Calculated properties

r²SCAN gives Ge_P in monoclinic CaPS3 (P2_1/c, monoclinic) (1 in 8) a net spin moment of the cell of 1 μB and a largest spin moment on one atom of 0.093 μB.
r²SCAN gives Va_H^× in hexagonal LiF2H (P6_3/mmc, hexagonal) (32-atom cell) a net spin moment of the cell of 1 μB and a largest spin moment on one atom of 0.452 μB.
optPBE-vdW predicts that As substituting for Se (site 1 of 2) in FrCrSe2 (R3m) (1 in 14) has a net spin moment of the cell of 20 μB and a largest spin moment on one atom of 3.060 μB.
WC gives Se_N (5-fold site) in tetragonal Rb2N3I (P4/mbm, tetragonal) (1 in 12) a net spin moment of the cell of 1 μB and a largest spin moment on one atom of 0.402 μB.
PBEsol predicts that K substituting for Ta in M-type GdTaO4 (C2/c) (1 in 8) has a net spin moment of the cell of 52 μB and a largest spin moment on one atom of 6.863 μB.
r²SCAN+rVV10 gives Ni substituting for Zn (site 4 of 4) in Cd3Zn4O7 (Cm) (1 in 8) a net spin moment of the cell of 2.056 μB and a largest spin moment on one atom of 1.642 μB.
r²SCAN predicts that a neutral W vacancy in MgZn2WO6 (R3) (40-atom cell) has a net spin moment of the cell of 6 μB and a largest spin moment on one atom of 0.800 μB.
HSE06 predicts that Tl_i^× in hexagonal ThTl2F6 (P-62m, hexagonal) (27-atom cell) (remark: doubtful: the run may have ended in a false, metastable or unconverged electronic or spin state) has a net spin moment of the cell of 0.000 μB and a largest spin moment on one atom of 0.000 μB.
r²SCAN gives Cl_F in cubic Cs2CaMnF6 (Fm-3m, cubic) (1 in 18) a net spin moment of the cell of 15 μB and a largest spin moment on one atom of 4.468 μB.
PBEsol gives a neutral H interstitial in SrRuCoO6 (P312) (27-atom cell) a net spin moment of the cell of 3.967 μB and a largest spin moment on one atom of 1.001 μB.
r²SCAN+rVV10 predicts that Si substituting for O in cubic SrTiO3 (Pm-3m) (1 in 24) (remark: doubtful: the moment doesn't fit the electron count, so bands are partly filled on this k-mesh) has a net spin moment of the cell of 2.217 μB and a largest spin moment on one atom of 0.612 μB.
mTASK gives Va_C^× in a sheet of CBiO3 (40-atom cell) a net spin moment of the cell of 4 μB and a largest spin moment on one atom of 0.767 μB.